Relaxed structures from a DFT study of these cases:
- a 2-atom In cluster on TiN(111), with a full layer of NH in the places of the next N
- a single In adatom on TiN(111), with a full layer of NH in the places of the next N
- a 3-atom In cluster on TiN(111), with a full layer of NH in the places of the next N
- a 4-atom In cluster on TiN(111), with a full layer of NH in the places of the next N

They can include metastable forms and reference structures, such as a clean host or a free molecule. Learned potentials proposed many of the starting structures, and made any amorphous part.

A slab (H12In2N48O12Ti48, net moment 0.7 μB), relaxed in r2SCAN+rVV10 with the first 48 atoms held:
122
Lattice="10.3475 0 0 -5.1737 8.9612 0 0 0 28.9" pbc="T T F"
O 1.725 0 2
O 6.898 0 2
O -0.862 1.494 2
O 4.311 1.494 2
O 1.725 2.987 2
O 6.898 2.987 2
O -0.862 4.481 2
O 4.311 4.481 2
O -3.449 5.974 2
O 1.725 5.974 2
O -0.862 7.468 2
O 4.311 7.468 2
Ti 3.449 0 2.95
Ti 8.623 0 2.95
Ti 0.862 1.494 2.95
Ti 6.036 1.494 2.95
Ti -1.725 2.987 2.95
Ti 3.449 2.987 2.95
Ti 0.862 4.481 2.95
Ti 6.036 4.481 2.95
Ti -1.725 5.974 2.95
Ti 3.449 5.974 2.95
Ti -4.312 7.468 2.95
Ti 0.862 7.468 2.95
N 0 0 4.17
N 5.174 0 4.17
N 2.587 1.494 4.17
N 7.761 1.494 4.17
N 0 2.987 4.17
N 5.174 2.987 4.17
N -2.587 4.481 4.17
N 2.587 4.481 4.17
N 0 5.974 4.17
N 5.174 5.974 4.17
N -2.587 7.468 4.17
N 2.587 7.468 4.17
Ti 1.725 0 5.389
Ti 6.898 0 5.389
Ti -0.862 1.494 5.389
Ti 4.311 1.494 5.389
Ti 1.725 2.987 5.389
Ti 6.898 2.987 5.389
Ti -0.862 4.481 5.389
Ti 4.311 4.481 5.389
Ti -3.449 5.974 5.389
Ti 1.725 5.974 5.389
Ti -0.862 7.468 5.389
Ti 4.311 7.468 5.389
N 3.448 0.002 6.613
N 0.862 1.497 6.605
N 6.033 1.489 6.608
N 3.446 2.989 6.605
N 8.62 2.985 6.605
N 0.86 4.485 6.609
N 6.036 4.477 6.605
N -1.725 5.973 6.613
N 3.452 5.976 6.605
N -4.306 7.468 6.608
N 0.864 7.468 6.613
N 3.452 8.959 6.605
Ti 0.007 0.005 7.821
Ti 2.579 1.507 7.834
Ti 7.762 1.485 7.822
Ti -0.008 2.991 7.822
Ti 5.166 2.983 7.822
Ti 2.587 4.489 7.822
Ti 7.754 4.467 7.834
Ti -0.006 5.984 7.847
Ti 5.181 5.969 7.822
Ti -2.575 7.468 7.846
Ti 2.601 7.467 7.834
Ti -0.006 8.951 7.846
N 1.729 0.006 9.048
N -0.862 1.494 9.047
N 4.304 1.492 9.048
N 1.721 2.993 9.046
N 6.895 2.982 9.046
N -0.869 4.482 9.049
N 4.311 4.481 9.047
N -3.445 5.969 9.047
N 1.727 5.981 9.049
N 4.318 7.468 9.045
N 1.727 8.955 9.047
N -0.862 7.467 9.083
Ti 6.053 1.522 10.226
Ti 0.881 4.449 10.223
Ti 6.003 7.468 10.225
Ti 3.435 0.023 10.277
Ti 8.617 0.006 10.28
Ti 0.861 1.485 10.28
Ti -1.718 2.991 10.282
Ti 3.457 2.984 10.28
Ti 6.035 4.489 10.28
Ti -1.74 5.95 10.275
Ti 3.443 5.97 10.282
Ti 0.891 7.469 10.276
N 2.583 1.501 11.365
N 7.753 1.493 11.352
N 0.003 2.994 11.352
N 5.176 2.981 11.351
N 2.58 4.481 11.352
N 7.755 4.474 11.364
N -0.01 5.991 11.449
N 5.178 5.98 11.352
N -2.571 7.467 11.432
N 2.596 7.469 11.364
N -0.008 8.947 11.432
N -5.169 8.956 11.351
H 5.504 0.563 12.205
H 0.341 5.38 12.189
H -3.24 7.455 12.205
H 2.576 1.516 12.38
H 7.773 1.523 12.366
H 0.015 2.947 12.366
H 5.2 3.019 12.366
H 2.615 4.447 12.366
H 7.745 4.474 12.379
H 5.144 5.977 12.367
H 2.604 7.476 12.379
H 5.134 8.954 12.366
In -0.854 7.451 12.961
In -1.468 8.257 15.798

A slab (H12In2N48O12Ti48, net moment 0.7 μB), relaxed in r2SCAN+rVV10 with the first 48 atoms held:
122
Lattice="10.3475 0 0 -5.1737 8.9612 0 0 0 28.9" pbc="T T F"
O 1.725 0 2
O 6.898 0 2
O -0.862 1.494 2
O 4.311 1.494 2
O 1.725 2.987 2
O 6.898 2.987 2
O -0.862 4.481 2
O 4.311 4.481 2
O -3.449 5.974 2
O 1.725 5.974 2
O -0.862 7.468 2
O 4.311 7.468 2
Ti 3.449 0 2.95
Ti 8.623 0 2.95
Ti 0.862 1.494 2.95
Ti 6.036 1.494 2.95
Ti -1.725 2.987 2.95
Ti 3.449 2.987 2.95
Ti 0.862 4.481 2.95
Ti 6.036 4.481 2.95
Ti -1.725 5.974 2.95
Ti 3.449 5.974 2.95
Ti -4.312 7.468 2.95
Ti 0.862 7.468 2.95
N 0 0 4.17
N 5.174 0 4.17
N 2.587 1.494 4.17
N 7.761 1.494 4.17
N 0 2.987 4.17
N 5.174 2.987 4.17
N -2.587 4.481 4.17
N 2.587 4.481 4.17
N 0 5.974 4.17
N 5.174 5.974 4.17
N -2.587 7.468 4.17
N 2.587 7.468 4.17
Ti 1.725 0 5.389
Ti 6.898 0 5.389
Ti -0.862 1.494 5.389
Ti 4.311 1.494 5.389
Ti 1.725 2.987 5.389
Ti 6.898 2.987 5.389
Ti -0.862 4.481 5.389
Ti 4.311 4.481 5.389
Ti -3.449 5.974 5.389
Ti 1.725 5.974 5.389
Ti -0.862 7.468 5.389
Ti 4.311 7.468 5.389
N 8.62 0.002 6.605
N 0.862 1.49 6.604
N 6.033 1.498 6.608
N -1.722 2.989 6.605
N 3.448 2.986 6.612
N 0.868 4.481 6.608
N 6.037 4.481 6.612
N -1.721 5.973 6.605
N 3.449 5.976 6.612
N 0.862 7.471 6.605
N 6.033 7.463 6.608
N -1.728 8.959 6.605
Ti 5.165 0.005 7.822
Ti 2.579 1.48 7.833
Ti 7.761 1.503 7.822
Ti 0.008 2.982 7.821
Ti 5.167 2.998 7.846
Ti -2.572 4.481 7.833
Ti 2.599 4.48 7.846
Ti 0.008 5.979 7.821
Ti 5.168 5.964 7.846
Ti -2.587 7.458 7.822
Ti 2.58 7.482 7.833
Ti 5.166 8.957 7.822
N 6.895 0.006 9.045
N -0.863 1.493 9.047
N 4.304 1.496 9.048
N 1.73 2.982 9.047
N 6.9 2.994 9.048
N -0.856 4.481 9.045
N 1.729 5.979 9.046
N 6.901 5.968 9.048
N -0.862 7.468 9.047
N 4.305 7.467 9.048
N -3.452 8.956 9.046
N 4.312 4.481 9.084
Ti 6.053 1.464 10.225
Ti 0.829 4.481 10.225
Ti -4.293 7.499 10.223
Ti 3.457 0.003 10.28
Ti 0.86 1.502 10.279
Ti 3.434 2.962 10.276
Ti 8.617 2.982 10.279
Ti 6.066 4.481 10.275
Ti -1.73 5.979 10.281
Ti 3.434 5.999 10.274
Ti 0.861 7.46 10.279
Ti 3.456 8.958 10.281
N 5.176 0.007 11.351
N 2.582 1.486 11.364
N 7.753 1.495 11.352
N 0.004 2.992 11.351
N 5.164 3.003 11.439
N -2.577 4.48 11.363
N 2.604 4.481 11.433
N 0.005 5.969 11.351
N 5.165 5.959 11.446
N -2.594 7.467 11.352
N 2.582 7.475 11.363
N -5.171 8.955 11.352
H 5.512 2.414 12.198
H 1.93 4.495 12.202
H 5.513 6.566 12.19
H 0.016 0.04 12.366
H 2.575 1.477 12.379
H 7.778 1.462 12.366
H -0.039 2.996 12.365
H -2.573 4.475 12.379
H -0.03 5.971 12.366
H -2.56 7.499 12.366
H 2.572 7.468 12.379
H 0.026 8.924 12.365
In 4.32 4.491 12.952
In 3.946 4.411 15.932

A slab (H12In2N48O12Ti48), relaxed in RPBE with the first 48 atoms held:
122
Lattice="10.3475 0 0 -5.1737 8.9612 0 0 0 28.9" pbc="T T F"
O 1.725 0 2
O 6.898 0 2
O -0.862 1.494 2
O 4.311 1.494 2
O 1.725 2.987 2
O 6.898 2.987 2
O -0.862 4.481 2
O 4.311 4.481 2
O -3.449 5.974 2
O 1.725 5.974 2
O -0.862 7.468 2
O 4.311 7.468 2
Ti 3.449 0 2.95
Ti 8.623 0 2.95
Ti 0.862 1.494 2.95
Ti 6.036 1.494 2.95
Ti -1.725 2.987 2.95
Ti 3.449 2.987 2.95
Ti 0.862 4.481 2.95
Ti 6.036 4.481 2.95
Ti -1.725 5.974 2.95
Ti 3.449 5.974 2.95
Ti -4.312 7.468 2.95
Ti 0.862 7.468 2.95
N 0 0 4.17
N 5.174 0 4.17
N 2.587 1.494 4.17
N 7.761 1.494 4.17
N 0 2.987 4.17
N 5.174 2.987 4.17
N -2.587 4.481 4.17
N 2.587 4.481 4.17
N 0 5.974 4.17
N 5.174 5.974 4.17
N -2.587 7.468 4.17
N 2.587 7.468 4.17
Ti 1.725 0 5.389
Ti 6.898 0 5.389
Ti -0.862 1.494 5.389
Ti 4.311 1.494 5.389
Ti 1.725 2.987 5.389
Ti 6.898 2.987 5.389
Ti -0.862 4.481 5.389
Ti 4.311 4.481 5.389
Ti -3.449 5.974 5.389
Ti 1.725 5.974 5.389
Ti -0.862 7.468 5.389
Ti 4.311 7.468 5.389
N 8.622 0.002 6.636
N 0.861 1.491 6.636
N 6.032 1.498 6.64
N -1.727 2.993 6.64
N 3.45 2.986 6.644
N 0.869 4.482 6.639
N -1.724 5.973 6.643
N 3.454 5.974 6.648
N 0.865 7.468 6.636
N 6.034 7.463 6.648
N -1.729 8.956 6.639
N 6.036 4.481 6.652
Ti 10.337 0.01 7.884
Ti 2.578 1.48 7.881
Ti 7.758 1.498 7.866
Ti 0.004 2.988 7.867
Ti 5.162 2.986 7.912
Ti -2.58 4.49 7.911
Ti 2.601 4.477 7.899
Ti 0.016 5.975 7.881
Ti 5.18 5.963 7.935
Ti -2.591 7.454 7.898
Ti 2.584 7.482 7.884
Ti -0.003 8.958 7.867
N 6.9 0.003 9.113
N 4.306 1.496 9.118
N 9.482 1.494 9.113
N 1.733 2.981 9.117
N 6.885 3.011 9.133
N -0.861 4.487 9.118
N 1.729 5.972 9.115
N -0.861 7.458 9.117
N 4.314 7.463 9.126
N -3.45 8.956 9.115
N 4.315 4.475 9.162
N -3.445 5.969 9.162
Ti 3.485 0.035 10.313
Ti 6.067 1.46 10.31
Ti 8.637 2.944 10.31
Ti 0.814 4.468 10.313
Ti 3.41 5.966 10.349
Ti -4.285 7.498 10.346
Ti 0.876 1.492 10.356
Ti 3.445 2.98 10.398
Ti 6.029 4.493 10.434
Ti -1.716 5.975 10.399
Ti 0.857 7.455 10.356
Ti 3.462 8.938 10.37
N 5.18 0.003 11.462
N 2.586 1.475 11.484
N 7.759 1.498 11.469
N -0.005 2.983 11.462
N 0.016 5.965 11.485
N 2.59 7.465 11.484
N 5.175 8.956 11.483
N 5.166 2.992 11.571
N -2.586 4.489 11.572
N 2.592 4.479 11.553
N 5.161 5.994 11.616
N -2.589 7.462 11.553
H 5.56 2.405 12.316
H 8.066 3.848 12.313
H 1.888 4.551 12.297
H 4.781 6.687 12.268
H -2.308 8.116 12.293
H 0.031 0.083 12.501
H 7.81 1.407 12.485
H 2.569 1.499 12.505
H -0.004 2.941 12.482
H 0.009 5.991 12.506
H 2.503 7.482 12.501
H 0.041 8.942 12.482
In 4.183 4.29 13.341
In -3.192 5.989 13.347

A slab (H12In2N48O12Ti48), relaxed in PBEsol with the first 48 atoms held:
122
Lattice="10.3475 0 0 -5.1737 8.9612 0 0 0 28.9" pbc="T T F"
O 1.725 0 2
O 6.898 0 2
O -0.862 1.494 2
O 4.311 1.494 2
O 1.725 2.987 2
O 6.898 2.987 2
O -0.862 4.481 2
O 4.311 4.481 2
O -3.449 5.974 2
O 1.725 5.974 2
O -0.862 7.468 2
O 4.311 7.468 2
Ti 3.449 0 2.95
Ti 8.623 0 2.95
Ti 0.862 1.494 2.95
Ti 6.036 1.494 2.95
Ti -1.725 2.987 2.95
Ti 3.449 2.987 2.95
Ti 0.862 4.481 2.95
Ti 6.036 4.481 2.95
Ti -1.725 5.974 2.95
Ti 3.449 5.974 2.95
Ti -4.312 7.468 2.95
Ti 0.862 7.468 2.95
N 0 0 4.17
N 5.174 0 4.17
N 2.587 1.494 4.17
N 7.761 1.494 4.17
N 0 2.987 4.17
N 5.174 2.987 4.17
N -2.587 4.481 4.17
N 2.587 4.481 4.17
N 0 5.974 4.17
N 5.174 5.974 4.17
N -2.587 7.468 4.17
N 2.587 7.468 4.17
Ti 1.725 0 5.389
Ti 6.898 0 5.389
Ti -0.862 1.494 5.389
Ti 4.311 1.494 5.389
Ti 1.725 2.987 5.389
Ti 6.898 2.987 5.389
Ti -0.862 4.481 5.389
Ti 4.311 4.481 5.389
Ti -3.449 5.974 5.389
Ti 1.725 5.974 5.389
Ti -0.862 7.468 5.389
Ti 4.311 7.468 5.389
N 8.622 0.002 6.592
N 0.862 1.491 6.591
N 6.033 1.498 6.594
N -1.726 2.992 6.594
N 3.45 2.985 6.598
N 0.868 4.481 6.593
N 6.036 4.48 6.604
N -1.723 5.973 6.597
N 3.453 5.975 6.601
N 0.865 7.467 6.591
N 6.034 7.464 6.601
N -1.728 8.957 6.593
Ti 10.337 0.009 7.809
Ti 2.578 1.481 7.806
Ti 7.758 1.498 7.795
Ti 0.005 2.987 7.796
Ti 5.162 2.986 7.83
Ti -2.58 4.49 7.83
Ti 2.599 4.476 7.819
Ti 0.015 5.975 7.806
Ti 5.179 5.964 7.849
Ti -2.589 7.455 7.819
Ti 2.584 7.481 7.809
Ti -0.002 8.957 7.796
N 6.9 0.003 9.011
N 4.307 1.494 9.011
N 9.483 1.493 9.011
N 1.73 2.98 9.012
N 6.886 3.009 9.024
N -0.86 4.485 9.011
N 4.313 4.474 9.048
N -3.444 5.97 9.047
N 1.726 5.973 9.009
N -0.859 7.459 9.012
N 4.313 7.465 9.018
N -3.448 8.959 9.009
Ti 3.481 0.032 10.183
Ti 0.874 1.492 10.225
Ti 6.064 1.461 10.18
Ti 8.638 2.948 10.179
Ti 3.442 2.976 10.246
Ti 0.82 4.47 10.183
Ti -1.71 5.976 10.247
Ti 3.41 5.968 10.2
Ti -4.287 7.499 10.197
Ti 0.859 7.457 10.225
Ti 3.461 8.942 10.237
Ti 6.033 4.487 10.271
N 5.179 0.004 11.306
N 2.588 1.475 11.323
N 7.757 1.501 11.311
N -0.005 2.985 11.306
N 0.016 5.964 11.323
N 2.595 7.461 11.323
N 5.176 8.95 11.323
N 5.167 2.997 11.395
N -2.591 4.491 11.396
N 2.596 4.479 11.379
N 5.16 5.995 11.443
N -2.592 7.458 11.379
H 8.059 3.853 12.149
H 1.903 4.546 12.141
H 4.76 6.721 12.059
H -2.314 8.101 12.138
H 5.557 2.413 12.153
H 0.051 0.071 12.343
H 7.812 1.403 12.329
H 2.59 1.525 12.347
H -0.004 2.946 12.329
H -0.024 5.987 12.347
H 2.504 7.459 12.343
H 0.038 8.942 12.329
In 4.226 4.341 13.069
In -3.265 5.976 13.074

A slab (H12In2N48O12Ti48, net moment 0.6 μB), relaxed in RPBE with the first 48 atoms held:
122
Lattice="10.3475 0 0 -5.1737 8.9612 0 0 0 28.9" pbc="T T F"
O 1.725 0 2
O 6.898 0 2
O -0.862 1.494 2
O 4.311 1.494 2
O 1.725 2.987 2
O 6.898 2.987 2
O -0.862 4.481 2
O 4.311 4.481 2
O -3.449 5.974 2
O 1.725 5.974 2
O -0.862 7.468 2
O 4.311 7.468 2
Ti 3.449 0 2.95
Ti 8.623 0 2.95
Ti 0.862 1.494 2.95
Ti 6.036 1.494 2.95
Ti -1.725 2.987 2.95
Ti 3.449 2.987 2.95
Ti 0.862 4.481 2.95
Ti 6.036 4.481 2.95
Ti -1.725 5.974 2.95
Ti 3.449 5.974 2.95
Ti -4.312 7.468 2.95
Ti 0.862 7.468 2.95
N 0 0 4.17
N 5.174 0 4.17
N 2.587 1.494 4.17
N 7.761 1.494 4.17
N 0 2.987 4.17
N 5.174 2.987 4.17
N -2.587 4.481 4.17
N 2.587 4.481 4.17
N 0 5.974 4.17
N 5.174 5.974 4.17
N -2.587 7.468 4.17
N 2.587 7.468 4.17
Ti 1.725 0 5.389
Ti 6.898 0 5.389
Ti -0.862 1.494 5.389
Ti 4.311 1.494 5.389
Ti 1.725 2.987 5.389
Ti 6.898 2.987 5.389
Ti -0.862 4.481 5.389
Ti 4.311 4.481 5.389
Ti -3.449 5.974 5.389
Ti 1.725 5.974 5.389
Ti -0.862 7.468 5.389
Ti 4.311 7.468 5.389
N 3.449 0.001 6.646
N 0.863 1.497 6.638
N 6.033 1.488 6.641
N 3.446 2.989 6.638
N 8.62 2.986 6.638
N 0.859 4.486 6.642
N 6.037 4.478 6.638
N -1.725 5.974 6.646
N 3.452 5.976 6.638
N -4.305 7.468 6.641
N 0.863 7.468 6.646
N 3.452 8.959 6.638
Ti 0.008 0.005 7.876
Ti 2.579 1.507 7.891
Ti 7.761 1.484 7.877
Ti -0.009 2.992 7.878
Ti 5.166 2.983 7.876
Ti 2.587 4.491 7.877
Ti 7.754 4.468 7.891
Ti -0.007 5.986 7.907
Ti 5.182 5.97 7.877
Ti -2.574 7.468 7.906
Ti 2.601 7.467 7.891
Ti -0.007 8.95 7.906
N 1.731 0.004 9.123
N -0.863 1.494 9.117
N 4.304 1.49 9.123
N 1.721 2.994 9.117
N 6.895 2.982 9.117
N -0.869 4.485 9.125
N 4.311 4.481 9.117
N -3.442 5.971 9.123
N 1.724 5.982 9.125
N 4.317 7.468 9.117
N 1.724 8.953 9.123
N -0.862 7.468 9.164
Ti 6.054 1.526 10.317
Ti 0.882 4.447 10.316
Ti 5.999 7.468 10.316
Ti 3.437 0.021 10.384
Ti 8.615 0.007 10.368
Ti 0.861 1.484 10.369
Ti -1.716 2.992 10.369
Ti 3.458 2.983 10.369
Ti 6.034 4.491 10.368
Ti -1.739 5.954 10.384
Ti 3.441 5.969 10.369
Ti 0.888 7.47 10.384
N 2.581 1.504 11.483
N 7.755 1.495 11.469
N 0.003 2.992 11.47
N 5.177 2.984 11.469
N 2.582 4.48 11.47
N 7.753 4.47 11.483
N 5.175 5.979 11.469
N 2.6 7.469 11.483
N -5.172 8.957 11.469
N -0.009 5.99 11.587
N -2.575 7.468 11.571
N -0.007 8.951 11.572
H 5.51 0.592 12.328
H 0.352 5.362 12.315
H -3.268 7.466 12.327
H 10.303 0.001 12.489
H 2.571 1.523 12.504
H 7.784 1.529 12.489
H 0.017 2.943 12.489
H 5.195 3.027 12.489
H 2.617 4.444 12.489
H 7.741 4.453 12.504
H 5.132 5.971 12.489
H 2.622 7.47 12.504
In -0.857 7.456 13.155
In -1.085 7.754 16.282

A slab (H12In2N48O12Ti48, net moment 0.6 μB), relaxed in PBEsol with the first 48 atoms held:
122
Lattice="10.3475 0 0 -5.1737 8.9612 0 0 0 28.9" pbc="T T F"
O 1.725 0 2
O 6.898 0 2
O -0.862 1.494 2
O 4.311 1.494 2
O 1.725 2.987 2
O 6.898 2.987 2
O -0.862 4.481 2
O 4.311 4.481 2
O -3.449 5.974 2
O 1.725 5.974 2
O -0.862 7.468 2
O 4.311 7.468 2
Ti 3.449 0 2.95
Ti 8.623 0 2.95
Ti 0.862 1.494 2.95
Ti 6.036 1.494 2.95
Ti -1.725 2.987 2.95
Ti 3.449 2.987 2.95
Ti 0.862 4.481 2.95
Ti 6.036 4.481 2.95
Ti -1.725 5.974 2.95
Ti 3.449 5.974 2.95
Ti -4.312 7.468 2.95
Ti 0.862 7.468 2.95
N 0 0 4.17
N 5.174 0 4.17
N 2.587 1.494 4.17
N 7.761 1.494 4.17
N 0 2.987 4.17
N 5.174 2.987 4.17
N -2.587 4.481 4.17
N 2.587 4.481 4.17
N 0 5.974 4.17
N 5.174 5.974 4.17
N -2.587 7.468 4.17
N 2.587 7.468 4.17
Ti 1.725 0 5.389
Ti 6.898 0 5.389
Ti -0.862 1.494 5.389
Ti 4.311 1.494 5.389
Ti 1.725 2.987 5.389
Ti 6.898 2.987 5.389
Ti -0.862 4.481 5.389
Ti 4.311 4.481 5.389
Ti -3.449 5.974 5.389
Ti 1.725 5.974 5.389
Ti -0.862 7.468 5.389
Ti 4.311 7.468 5.389
N 3.448 0.002 6.599
N 0.863 1.497 6.592
N 6.033 1.489 6.595
N 3.446 2.989 6.592
N 8.62 2.986 6.592
N 0.86 4.486 6.595
N 6.037 4.478 6.592
N -1.725 5.973 6.599
N 3.452 5.976 6.592
N -4.306 7.468 6.595
N 0.864 7.468 6.6
N 3.451 8.96 6.592
Ti 0.006 0.005 7.8
Ti 2.579 1.506 7.813
Ti 7.762 1.485 7.801
Ti -0.008 2.99 7.801
Ti 5.166 2.985 7.8
Ti 2.588 4.489 7.802
Ti 7.754 4.469 7.813
Ti -0.006 5.984 7.827
Ti 5.18 5.969 7.801
Ti -2.576 7.468 7.825
Ti 2.6 7.467 7.813
Ti -0.006 8.952 7.825
N 1.728 0.004 9.014
N -0.862 1.494 9.014
N 4.306 1.493 9.014
N 1.722 2.993 9.013
N 6.896 2.983 9.012
N -0.868 4.482 9.016
N 4.311 4.481 9.014
N -3.445 5.97 9.014
N 1.726 5.98 9.016
N 4.316 7.468 9.012
N 1.726 8.956 9.015
N -0.862 7.467 9.051
Ti 3.435 0.024 10.23
Ti 8.617 0.007 10.232
Ti 0.862 1.484 10.232
Ti 6.055 1.526 10.179
Ti -1.716 2.991 10.232
Ti 3.457 2.983 10.233
Ti 0.882 4.447 10.18
Ti 6.034 4.489 10.231
Ti -1.742 5.95 10.232
Ti 3.442 5.969 10.232
Ti 0.892 7.47 10.232
Ti 5.999 7.468 10.179
N 2.584 1.498 11.32
N 7.753 1.494 11.309
N 0.004 2.994 11.31
N 5.177 2.98 11.309
N 2.579 4.481 11.31
N 7.756 4.474 11.319
N 5.177 5.981 11.309
N 2.596 7.469 11.319
N -5.169 8.955 11.309
N -0.011 5.994 11.407
N -2.572 7.468 11.393
N -0.008 8.948 11.395
H 5.507 0.605 12.149
H 0.352 5.362 12.14
H -3.276 7.479 12.15
H 10.307 0.001 12.332
H 2.586 1.492 12.346
H 7.784 1.532 12.331
H 0.023 2.94 12.332
H 5.194 3.026 12.332
H 2.616 4.438 12.332
H 7.752 4.471 12.343
H 5.13 5.974 12.331
H 2.602 7.469 12.343
In -0.86 7.464 12.88
In -1.307 8.053 15.772

A slab (H12In3N48O12Ti48), relaxed in r2SCAN+rVV10 with the first 48 atoms held:
123
Lattice="10.3475 0 0 -5.1737 8.9612 0 0 0 28.9" pbc="T T F"
O 1.725 0 2
O 6.898 0 2
O -0.862 1.494 2
O 4.311 1.494 2
O 1.725 2.987 2
O 6.898 2.987 2
O -0.862 4.481 2
O 4.311 4.481 2
O -3.449 5.974 2
O 1.725 5.974 2
O -0.862 7.468 2
O 4.311 7.468 2
Ti 3.449 0 2.95
Ti 8.623 0 2.95
Ti 0.862 1.494 2.95
Ti 6.036 1.494 2.95
Ti -1.725 2.987 2.95
Ti 3.449 2.987 2.95
Ti 0.862 4.481 2.95
Ti 6.036 4.481 2.95
Ti -1.725 5.974 2.95
Ti 3.449 5.974 2.95
Ti -4.312 7.468 2.95
Ti 0.862 7.468 2.95
N 0 0 4.17
N 5.174 0 4.17
N 2.587 1.494 4.17
N 7.761 1.494 4.17
N 0 2.987 4.17
N 5.174 2.987 4.17
N -2.587 4.481 4.17
N 2.587 4.481 4.17
N 0 5.974 4.17
N 5.174 5.974 4.17
N -2.587 7.468 4.17
N 2.587 7.468 4.17
Ti 1.725 0 5.389
Ti 6.898 0 5.389
Ti -0.862 1.494 5.389
Ti 4.311 1.494 5.389
Ti 1.725 2.987 5.389
Ti 6.898 2.987 5.389
Ti -0.862 4.481 5.389
Ti 4.311 4.481 5.389
Ti -3.449 5.974 5.389
Ti 1.725 5.974 5.389
Ti -0.862 7.468 5.389
Ti 4.311 7.468 5.389
N 3.447 0.001 6.614
N 0.859 1.5 6.61
N 6.034 1.486 6.604
N 3.446 2.985 6.604
N 8.62 2.989 6.607
N 0.859 4.486 6.611
N 6.039 4.478 6.606
N -1.727 5.979 6.619
N 3.453 5.972 6.602
N -4.307 7.468 6.613
N 0.863 7.465 6.612
N 3.453 8.959 6.604
Ti 0.01 0.003 7.834
Ti 2.571 1.497 7.842
Ti 7.756 1.482 7.818
Ti -0.017 3.01 7.842
Ti 5.172 2.978 7.809
Ti 2.599 4.483 7.821
Ti 7.764 4.471 7.847
Ti 5.174 5.962 7.824
Ti 2.603 7.462 7.823
Ti 0.004 8.949 7.843
Ti -0.012 5.976 7.863
Ti -2.587 7.492 7.875
N 6.899 0.001 9.036
N -0.861 1.502 9.04
N 1.715 2.986 9.037
N 6.901 2.985 9.039
N 4.311 4.482 9.038
N 1.722 5.98 9.046
N 4.315 7.467 9.041
N 1.723 0.005 9.075
N 4.294 1.472 9.051
N -0.865 4.478 9.072
N -3.425 5.982 9.058
N -0.866 7.47 9.08
Ti 8.58 0.011 10.219
Ti 0.865 1.477 10.241
Ti 6.049 1.542 10.222
Ti 3.461 3.018 10.214
Ti 0.884 4.445 10.233
Ti 5.999 4.493 10.217
Ti 0.873 7.511 10.249
Ti 5.994 7.466 10.246
Ti 3.445 0.004 10.307
Ti 8.618 2.973 10.288
Ti -1.694 5.955 10.27
Ti 3.435 5.987 10.277
N 5.167 2.991 11.348
N 0.012 -0.001 11.422
N 5.168 -0.001 11.434
N 2.568 1.488 11.443
N 7.748 1.484 11.362
N -0.005 3.013 11.43
N -2.576 4.481 11.441
N 2.585 4.481 11.362
N 5.184 5.97 11.364
N 2.588 7.474 11.364
N 0.031 5.987 11.492
N -2.587 7.443 11.511
H 0.86 5.828 12.07
H 5.503 0.621 12.174
H 2.976 2.038 12.201
H 0.4 2.517 12.225
H 7.066 4.457 12.182
H -3.027 6.781 12.151
H 4.498 8.91 12.176
H 7.742 1.495 12.379
H 5.167 3.043 12.363
H 2.653 4.444 12.376
H 5.063 5.97 12.374
H 2.58 7.514 12.381
In 1.613 0.152 13.14
In -0.996 4.303 13.149
In -0.718 7.572 13.175
